Calculated properties

- subsurface interstitial F under the Si/Ti-terminated Ti5Si3(0001) surface, the most weakly bound atom of an adsorbed layer of 10.4 F atoms/nm² (5 per cell), with the others left on the surface, most stable site 2.15 to 4.3 Å deep: rev-vdW-DF2 largest displacement of a host atom (in the cell, from all its F atoms together) 0.48 Å, strain energy of the host lattice (in the cell, from all its F atoms together) 1.71 eV
- TS for inward diffusion of N at W(110), the most weakly bound atom of an adsorbed layer of 10.5 N atoms/nm² (6 per cell), with the others left on the surface, between its most stable site up to 2.15 Å deep and that 2.15 to 4.3 Å deep: rev-vdW-DF2 largest displacement of a host atom (in the cell, from all its N atoms together) 0.35 Å, strain energy of the host lattice (in the cell, from all its N atoms together) 2.67 eV